First-principles data

crystal  symmetry  case  theory  remark  result
the gas-phase silylation SiBr4 + SiHCl3 → SiBr3SiCl3 + HBr  -  -  transition-state theory with Eckart tunneling on PW6B95-D3(BJ)//ωB97X-D3(BJ)  not checked against measurements  log10 of the high-pressure-limit rate constant (cm³ molecule⁻¹ s⁻¹) at 100 °C -51.1; log10 of the high-pressure-limit rate constant (cm³ molecule⁻¹ s⁻¹) at 200 °C -43.4; log10 of the high-pressure-limit rate constant (cm³ molecule⁻¹ s⁻¹) at 300 °C -38.4; log10 of the high-pressure-limit rate constant (cm³ molecule⁻¹ s⁻¹) at 400 °C -34.8
equilibrium in water between reactants [WO2(C2O4)(OH)(H2O)]⁻ + C2H2O4 and products [WO2(C2HO4)(C2O4)(H2O)]⁻ + H2O  -  ligand, in any protonation state: oxalate  ωB97M-V/SMD//B3LYP-D4 with 12 explicit outer waters plus a DLPNO-CCSD(T) correction found without them  not checked against measurements, and ωB97M-V/SMD's mean absolute error on binding constants is 2.5 log units; a structure keeps a stray imaginary mode; a species may have a lower form  log K value for the reaction at 25 °C -5.4
amorphous gallium zinc oxide with an atomic Ga:Zn ratio of 1:2  -  O atom (bonded to 2 Ga and 2 Zn; to 2 Ga and 1 Zn without the defect; 3.67 Å from the defect) at interstitial H (charge -1; as H on metal; nearest metals Ga at 1.7 Å, Zn at 1.7 Å, Ga at 2.6 Å, Zn at 2.9 Å and Zn at 3.3 Å)  LAK on r2SCAN geometries  such values missed their lab check; a learned potential made the glass; usually not the lowest form at this charge  ¹⁷O quadrupolar coupling constant C_Q -2.56 MHz
Li-Sc codoped zincblende ZnO with 8.33% and 8.33% of the cations replaced, respectively  -  relaxed lattice parameters and positions (zero stress), one Zn40Li4Sc4O48 SQS, no configurational averaging  DFT-LDA  not checked against measurements  energy relative to the wurtzite phase 7.2 meV per formula unit
cyclo[C(CH2CH3)(O)CHCHCHCH]* + * → cyclo[C(CH2CH3)(O)CHCCHCH]* + H* over Ir(100)  -  -  optB88-vdW//rev-vdW-DF2  the same calculation in rev-vdW-DF2 missed its lab check  forward activation barrier from the adsorbed reactant 1.00 eV
rhodium silicide  #62  V_Si–He complex, He adjacent to 4 Rh, incl. Si vacancy formation, μ_He from He(g), μ_Si from pure Si  PBEsol on rescaled r2SCAN geometries  not checked against measurements  solution energy E_sol excluding zero-point energy 4.62 eV; E_sol incl. r2SCAN ZPE 4.69 eV
amorphous In-Ga-Zn oxide (In:Ga:Zn = 3:1:1)  -  Zn atom (bonded to 4 O; 3.75 Å from the defect) at interstitial H (charge -1; as a hydroxyl; nearest metals In at 2.3 Å, Zn at 2.3 Å, Zn at 2.6 Å, In at 2.7 Å and In at 2.8 Å)  LAK on r2SCAN geometries  such values missed their lab check; a learned potential made the glass; it may ionize in a larger cell; metals trap two of the electrons, and in HSE06 such forms are almost never as stable as charge +1  ⁶⁷Zn quadrupolar coupling constant C_Q -18.1 MHz
aqueous Ti-O scission with F⁻ as the etching species (Ti(OH)3-OTi(OH)3 cluster for TiO2)  -  pathway with the entering group first bound to the metal, at 1 M etchant with 3 more explicit waters  PBE0-D3(BJ)/SMD//B3LYP-D4  this method missed its lab check; includes the metal's uptake of water; the metal may hold too few waters; forms with a further bridge, which can be much lower, were left out  Gibbs free energy of TS2 (Ti–O bond cleavage) relative to the separated reactants at 25 °C 49.2 kJ mol⁻¹; relative Gibbs energy of the post-reaction complex (25 °C, separated reactants as zero) 17.6 kJ mol⁻¹
InSb (space group F-43m) doped with 9.0×10²⁰ cm⁻³ Se occupying 6.25% of the Sb sublattice  -  neutral dopant repeated periodically, cell clamped at the dopant-free r2SCAN+rVV10 lattice, SO coupling ignored  LAK on r2SCAN geometries  not checked against measurements  calculated energy gap of the pure host crystal 0.347 eV
bare monoclinic HfO2(001)  -  surface Hf atom (bonded to 6 O; 0.8 Å below the adsorbate-free surface's top heavy atom) beside intact adsorbed SiMe2(NMe2)2, coverage 0.95 per nm²  r2SCAN on r2SCAN+rVV10 geometries  the surface is metastable, as it has a lower form; a bond of the surface opens  Hf Bader charge (ground state) 2.63 e; atoms-in-molecules (AIM) charge on Hf with the core vacancy present and its charge counted 2.75 e
monoclinic zirconia  #14  substitutional hafnium on the zirconium site adjacent to substitutional gallium on the zirconium site (Hf_Zr–Ga_Zr), charge 0, spin 1/2, about C1 symmetry, nucleus: Ga with 6 O at 1.91 to 2.17 Å, part of the defect, 2.17 Å from the atom with the most spin  HSE06 hybrid DFT  a lower, rearranged state exists; the isotropic part lacks core polarization  ⁶⁹Ga principal hyperfine coupling constant (smallest in magnitude) -39.0 MHz; intermediate-magnitude principal value of the ⁶⁹Ga hyperfine tensor -39.6 MHz; ⁶⁹Ga A-tensor eigenvalue of largest magnitude -41.4 MHz
first intermediate in the aqueous cleavage of the Ge-Ge bond of GeH(GeH3)(OH)-GeH3 (a cluster model of germanium) by water (helped by NH3)  -  3 further explicit waters, etchant at 1 mol/L, associative path; at this point: adduct  B3LYP-D4/C-PCM  -  d(Ge–Ge) for the bond to the leaving group 2.441 angstrom